Calculations on SnCoCu2Se4 (C2) (+2% biaxial strain in the (001) plane) with GGA-PBE yield a longest distance from Sn to its first shell of neighbours of 2.665 Å and a strain normal to the (001) plane of -1.608 %. Calculations on CdMnZnS3 (Imm2) with DFT-LDA (remark: not the ground state) yield a hole mass (harmonic mean over directions) of 0.363 m_e and a largest spin moment on one atom of 4.440 μB. Calculations on Y2Zr2O7 (Fd-3m) (-0.8% biaxial strain in the (001) plane) with r²SCAN (remark: doubtful) yield a hole mass (harmonic mean over directions) of 1.269 m_e. Calculations on Ti3SrBa2O9 (Pmm2) (+1% uniaxial strain along [100], other dimensions held) with rigid-ion Morse (force field) (remark: doubtful) yield an energy relative to the unstrained cell of 0.888 meV/atom and a uniaxial stress, positive in tension of 2.228 GPa. Calculations on NbTi2MoN4 (P2/m) with PET-MAD-S 1.6 (machine-learned potential) yield a formation energy of -1.37 eV/atom. With HSE03, we obtain for InGaO3 (Cm) (-2.4% uniaxial strain along [010]) a calculated band gap of 2.56 eV. In the lab, unstrained InGaO3 (β-Ga2O3 type, C2/m) shows a band gap of 3.3 eV (approximate). Calculations on cubic Cs3Sb (at 1.5 GPa) with PBE0 yield a calculated band gap of 1.97 eV. Measurements on Cs3Sb (DO3, Fm-3m) at ambient pressure find a band gap of 1.6 eV. With GGA-PBEsol, we obtain for Al2BiLaO6 (P-3m1) a lattice constant a of 3.615 Å, a lattice constant c of 11.57 Å, a density of 6.310 g/cm³ and a mean distance to the nearest neighbour of 1.962 Å. With r²SCAN, we obtain for PbSi9 (I-4m2) (remark: doubtful: it includes the strain energy of another functional's geometry) a formation energy of 0.13 eV/atom. With HSE, we obtain for Hf2BaSrO6 (P4/mmm) a calculated smallest direct gap of 5.453 eV. Calculations on Ga2Ca (P63/mmc) with GGA-PBE yield a density of states within about 0.2 eV of the Fermi level of 0.143 states/eV per atom. Calculations on Sn2Mo (P6222) (-1.6% biaxial strain in the (0001) plane) with GGA-PBEsol yield a strain normal to the (0001) plane of 1.047 %. Calculations on AlAuO2 (P3m1) with LDA+U (remark: doubtful) yield a density of states within about 0.2 eV of the Fermi level of 0.522 states/eV per atom. Calculations on Fe3O5 (Amm2) with GGA-PBE yield a net magnetic moment of 0.81 μB/atom. Calculations on CuCdS2 (P3m1) with PET-OMat-S (machine-learned potential) yield a volume of 21.5 Å³/atom. With GGA-PBE, we obtain for PtFe2BC (Cmcm) a formation energy of 0.17 eV/atom.